formula; symmetry; theory; calculated band gap by G0W0 [eV]
CaC2 (calcium carbide); I4/mmm; G0W0@r2SCAN; 3.53